1. RbHTe (space group P4/nmm): r²SCAN+rVV10 average volume per atom 31.0 Å³/atom